compound	symmetry	functional	result
tetragonal KAlGe3O8	#84	r²SCAN+rVV10	formation energy per atom -2.3 eV per atom
monoclinic Tl4BaSnTe4	#10	r²SCAN+rVV10	average volume per atom 36 Å³/atom
tetragonal USbAs	#139	r²SCAN+rVV10	formation energy per atom -0.7 eV per atom
Pr4Mn3GeO12	P21	r²SCAN+U	calculated density 6.77 g/cm^3; formation energy ΔEcp relative to the most competing phases -1 meV per atom
orthorhombic ZrVO4	#65	r²SCAN+U	calculated density 5.03 g/cm^3; formation energy ΔEcp relative to the most competing phases 96 meV per atom
monoclinic Cs3PaO4	#5	DFT (r2SCAN)	formation energy per atom -2.5 eV per atom
Ti2S2F	I4/mmm	DFT (PBE)	shear modulus G 58 GPa; tensile modulus 143 GPa
LaIr2BeSi	P4/nmm	DFT (PBE)	K0 146 GPa
rhombohedral TlGa4AsP4	#160	r²SCAN+rVV10	average volume per atom 22 Å³/atom
Cs4Sb2Br3Cl9	Cmm2	HSEsol	calculated smallest direct band-gap energy Eg,dir 1.00 eV; calculated density 3.76 g/cm^3
rhombohedral KSbO3	#148	hybrid DFT (HSE06)	bulk modulus K at the HSE06 level 73 GPa; shear modulus (HSE06) 36 GPa; elastic modulus E at the HSE06 level 93 GPa
monoclinic ordered CuSe0.5S1.5	#6	r²SCAN+rVV10	formation energy per atom -0.2 eV per atom